DFT results

Formula, Symmetry, Case, Theory, Total magnetic moment per cell [Bohr magnetons], Largest on-site spin moment [Bohr magnetons]
diarsenic pentasulfide, Fdd2, "Cl on the S site (Cl_S) (next to 2 As), 1 in 30", r2SCAN meta-GGA, 1, 0.376